According to r2SCAN, hexagonal Au<sub>3</sub>In<sub>6</sub>Sr<sub>2</sub> (P-62m, hexagonal) has a mean net atomic charge of Sr from Bader analysis of 1.46 e, a mean net atomic charge of Au from Bader analysis of -1.22 e and a mean net atomic charge of In from Bader analysis of 0.13 e.
According to r2SCAN, tetragonal Al<sub>4</sub>Cu<sub>2</sub>Fe (I4/mmm, tetragonal) has a logarithmic derivative of the magnetic moment with respect to volume of 1.64 and a bulk modulus B of 119 GPa.
According to r2SCAN+U, NaCrVF6 (P-31c) has a Cr 3d PDOS per atom integrated over occupied states of 3.9, a band center ε_3d − E<sub>VBM</sub> of occupied Cr states of -4.62 eV, a V 3d PDOS per atom integrated over occupied states of 3.4, a band center ε_3d − E<sub>VBM</sub> of occupied V states of -0.70 eV, a F 2p PDOS per atom integrated over occupied states of 5.6 and a band center ε_2p − E<sub>VBM</sub> of occupied F states of -6.31 eV.
At the r2SCAN level, rhombohedral B<sub>2</sub>O<sub>6</sub>RaTi (R-3m, rhombohedral) shows a V<sub>zz</sub> at the Ra nucleus of 16.7 ×10²¹ V/m², a Ra-site field-gradient asymmetry parameter of 0.00, a V<sub>zz</sub> at the Ti nucleus of 1.16 ×10²¹ V/m², a Ti-site field-gradient asymmetry parameter of 0.00, a magnitude of C<sub>Q</sub>(Ti) of 6.91 MHz and a highest NQR transition frequency for Ti of 1.48 MHz.